Computed values

According to rev-vdW-DF2, the reaction Mo(N(CH3)2)4* → Mo(N(CH3)2)3* + N(CH3)2* on Mo(110) precovered with 4.6 O per nm² (slab area 1.75 × 10⁻¹⁴ cm² per cell) (remark: the barrier may be too high, as the path starts above the reactants' lowest state; the saddle has no imaginary mode on a rigid slab) has a breaking Mo-N bond distance at the TS of 2.37 angstrom, a Q_ads^TS (Bader, net) of -0.61 e and a zero-point energy correction to the forward activation energy of -0.02 eV.

At the rev-vdW-DF2 level, the reaction Mo((CH3)3CN)2(N(CH3)2)(NH3)* → Mo((CH3)3CN)2(NH3)* + N(CH3)2* on Mo/N-terminated β-Mo2N(001) (remark: the program warned about an electronic state; the barrier may be too low, as DFT didn't follow the whole path) shows a breaking Mo-N bond distance at the TS of 3.55 angstrom, a modulus of the imaginary harmonic frequency of the transition structure on a rigid slab of 117 cm⁻¹, a Q_ads^TS (Bader, net) of -1.11 e and a zero-point energy correction to the forward activation energy of -0.08 eV.